Compound & Space group & Functional & Theoretical density [g/cm³] & Cohesive energy (E$_{coh}$) [eV atom⁻¹] \\
\hline
Ba$_2$NiO$_6$Sb & R$\bar{3}$m & DFT (r2SCAN) & 6.52 & 5.01 \\